Calculations on Ca2Pt3Ge2 (C2/m, No. 12) with r²SCAN yield a DOS at the Fermi level of 0.37 per eV per atom. With r²SCAN, we obtain for La2NiGa7 (P4mm, No. 99) a ΔHf of -0.64 eV atom⁻¹. Calculations on Rb2F13 (P-1, No. 2) with r²SCAN yield a μ_0M_s of 0.049 T. Calculations on WTeO6 (Fm-3m, No. 225) with r²SCAN yield a volume of 13.4 Å³/atom.